DFT results

Crystal	System	Theory	Remark	Result
Ge(111) with a full layer of H, one on each top Ge atom	etch step (*Ge)GeCl3 + Cl(g) → *Ge• + GeCl4(g) (Cl• breaking the last Ge-Ge back bond), 1.25 nm² cell	RPBE//r2SCAN+rVV10	r2SCAN+rVV10 missed its lab check on barriers; a barrierless path may exist; any barrier to the etchant's arrival is left out; its electronic state is in doubt; semilocal DFT tends to lower or remove radicals' barriers; the saddle covers only a later part of the step	activation barrier from the start of the path -0.15 eV; maximum energy climb along the path through desorption, from any state to a later one 0.00 eV
a-GeSe2	reaction Se-Se + HBr → Se-Br + H-Se of one molecule with one Se-Se bond, mean over 3 typical bonds	PBE0-D3(BJ) on r2SCAN+rVV10 geometries	barely checked against measurements; a learned potential made the glass; probably about 0.2 eV too low, to judge by coupled cluster on molecules; many such bonds gave no path; at some sites the attacked bond doesn't fully break	transition-state energy above the molecule's lowest state beside the bond 1.63 eV
α-cristobalite SiO2(101) with 2.4 OSiMe3 and 2.4 OH per nm²	reaction O-H* + ZnEt2 → O-ZnEt* + C2H6 (first ligand exchange), 1.63 nm² cell	r2SCAN+rVV10	this method missed its lab check on barriers	E_act (adsorbed reactants → TS) 0.85 eV; barrier height measured from the separated reactants 0.08 eV; reverse activation energy relative to the adsorbed products 1.74 eV; largest energy rise from any state to any later state along the reaction coordinate, including product desorption 0.85 eV
(10-14)-oriented MgCl2 surface	ligand transfer Cl* + SiI(CH3)3 → I* + SiCl(CH3)3, which hands I to a top Mg atom (originally bonded to 5 Cl), 1.56 nm² cell	RPBE//r2SCAN+rVV10	r2SCAN+rVV10 missed its lab check on barriers	E(TS) − E(adsorbed state) 1.37 eV; ETS − E_separated reactants 1.49 eV; reverse activation energy from the adsorbed products 0.63 eV
(10-10)-oriented LaCl3 surface	ligand transfer Cl* + HCOOH → HCOO* + HCl, which hands HCOO to a top La atom (originally bonded to 8 Cl), 1.96 nm² cell	rev-vdW-DF2//r2SCAN+rVV10	r2SCAN+rVV10 missed its lab check on barriers	E(TS) − E(adsorbed state) 1.26 eV; ETS − E_separated reactants 0.26 eV; reverse barrier (from the adsorbed state) 0.79 eV
Si(110), with one F on each top Si atom	etch step (*Si)(*SiF)SiF2 + F2(g) → (*Si)SiF3 + *SiF2 (F2 breaking the Si-Si chain bond; once the site has reacted with 1 F2), 1.25 nm² cell	rev-vdW-DF2//r2SCAN+rVV10	r2SCAN+rVV10 missed its lab check on barriers; a lower path may exist; for an etchant aimed at that atom, though a free one may go elsewhere	E_act (adsorbed reactants → TS) 0.01 eV; energy of the transition state with respect to the infinitely separated reactants -0.11 eV; overall forward barrier (maximum energy rise between any two states in reaction order) 0.01 eV
a-HfAl2O5	reaction Hf-O + NH3 → Hf-NH2 + H-O of one molecule with one Hf-O bond, at one 1.96 Å bond picked for a low product, with the attacked Hf bonded to 6 O, and the leaving O to 2 Hf at an angle of 139° to the bond	PBE0-D3(BJ) on r2SCAN+rVV10 geometries	barely checked against measurements; a learned potential made the glass; other bonds change too; probably about 0.2 eV too low, to judge by coupled cluster on molecules; the search is unsure in glasses with a metal; includes the molecule's move from another atom, where it may react more easily; leaves out any barrier to the bond's final parting	transition-state energy above the molecule's lowest state beside the bond 1.07 eV
bare GaN(10-10)	reaction TiCl4 → TiCl3* + Cl* (dissociative adsorption), 0.99 nm² cell	RPBE//r2SCAN+rVV10	r2SCAN+rVV10 missed its lab check on barriers; a higher saddle may lie on the way; other bonds change too; the saddle covers only a later part of the step	ΔE‡ from the start of the reaction path 0.03 eV; barrier height measured from the separated reactants -1.30 eV